1. yttrium-doped wurtzite GaN (33.3% of cation sites), film orientation (0001), +1% biaxial strain, single quasi-random Ga₃₂Y₁₆N₄₈ supercell, mono-domain: GGA-PBEsol (remark: not checked against measurements) piezoelectric constant e33 2.11 C/m², piezoelectric constant e31 -0.63 C/m², piezoelectric constant e15 -0.28 C/m², piezoelectric constant e31,f of a clamped film -1.81 C/m²
2. polar orthorhombic (Pca21) ZrO2 with Be on 9.38% of the cation sites and compensating vacancies on 4.69% of the O sites, stress-free, one quasi-random Zr29Be3O61 cell, single domain, axis 1 the long one and 3 along the polarization as counted from fluorite: HSE06 (remark: not checked against measurements; a more distorted form of the stress-free polar phase is lower) piezoelectric constant e33 0.00 C/m², piezoelectric constant e31 -0.44 C/m², piezoelectric constant e32 -0.46 C/m², piezoelectric constant e15 0.01 C/m², piezoelectric constant e24 0.55 C/m²
3. polar orthorhombic (Pca21) ZrO2 with Sc on 6.25% of the cation sites, compensating vacancies on 1.56% of the O sites and uncompensated vacancies on 3.12% of the O sites, stress-free, one quasi-random Zr30Sc2O61 cell, single domain, axis 1 the long one and 3 along the polarization as counted from fluorite: r2SCAN+rVV10 (remark: not checked against measurements) piezoelectric constant e33 -1.90 C/m², piezoelectric constant e31 -1.30 C/m², piezoelectric constant e32 -1.70 C/m², piezoelectric constant e15 -0.17 C/m², piezoelectric constant e24 0.69 C/m²
4. calcium-doped wurtzite ZnO (8.33% of cation sites), zero external stress, random alloy modelled by one Zn₄₄Ca₄O₄₈ SQS, no domain walls: r2SCAN+rVV10 (remark: not checked against measurements) piezoelectric constant e33 1.50 C/m², piezoelectric constant e31 -0.66 C/m², piezoelectric constant e15 -0.50 C/m², piezoelectric constant e31,f of a clamped film -1.60 C/m²
5. wurtzite Al₀.₇₅Sc₀.₂₅N doped with Hf (6.25% of cation sites), charge-compensated by cation vacancies (2.08% of cation sites), film orientation (0001), +2% biaxial strain, single quasi-random Al₃₂Sc₁₂Hf₃N₄₈ supercell, mono-domain: r2SCAN+rVV10 (remark: not checked against measurements; functionals disagree widely) piezoelectric constant e33 3.34 C/m²
6. polar orthorhombic (Pca21) Hf0.5Zr0.5O2 with La on 3.12% of the cation sites, Sc on 3.12% of the cation sites and compensating vacancies on 1.56% of the O sites, stress-free, one quasi-random Hf15Zr15LaScO63 cell, single domain, axis 1 the long one and 3 along the polarization as counted from fluorite: LDA (remark: not checked against measurements) piezoelectric constant e33 -1.63 C/m², piezoelectric constant e31 -1.07 C/m², piezoelectric constant e32 -1.64 C/m², piezoelectric constant e15 -0.14 C/m², piezoelectric constant e24 0.68 C/m²
7. polar orthorhombic (Pca21) HfO₂ with Y on 6.25% of the cation sites and Ta on 6.25% of the cation sites, (001) thin film under 0% epitaxial strain, equal biaxial, one Hf₂₈Y₂Ta₂O₆₄ SQS supercell, single-domain, Cartesian 1 along the longest lattice vector of the polar cell, 3 along +P with fluorite as the zero of polarization: LDA (remark: not checked against measurements) piezoelectric constant e33 -1.50 C/m², piezoelectric constant e31 -1.29 C/m², piezoelectric constant e32 -1.35 C/m², piezoelectric constant e15 -0.15 C/m², piezoelectric constant e24 0.74 C/m²
8. wurtzite GaN co-doped with Be (8.33% of cation sites) and Zr (8.33% of cation sites), zero external stress, random alloy modelled by one Ga₄₀Be₄Zr₄N₄₈ SQS, no domain walls: HSE06 (remark: not checked against measurements) piezoelectric constant e33 1.03 C/m², piezoelectric constant e31 -0.42 C/m², piezoelectric constant e15 -0.26 C/m², piezoelectric constant e31,f of a clamped film -0.74 C/m²